AmBS3 (Pna21, no. 33)
functional: DFT (r2SCAN)
modulus of the Am atomic spin moment with SO coupling: 5.74 μ_B
net spin moment with SOC: 5.84 μB per formula unit

Ba2YSb2 (Ibam, no. 72)
functional: r2SCAN+rVV10
modulus of the Y atomic spin moment with SO coupling: 0.29 μ_B

Pd3Pt2 (I4/mmm)
functional: DFT (r2SCAN)
modulus of the Pd atomic spin moment with SO coupling: 0.26 μ_B
modulus of the Pt atomic spin moment with SO coupling: 0.25 μ_B
net spin moment with SOC: 1.23 μB per formula unit

FeCo2Ir (Fm-3m, no. 225)
functional: DFT (r2SCAN)
modulus of the Fe atomic spin moment with SO coupling: 3.13 μ_B
modulus of the Co atomic spin moment with SO coupling: 2.12 μ_B
modulus of the Ir atomic spin moment with SO coupling: 0.91 μ_B
net spin moment with SOC: 8.00 μB per formula unit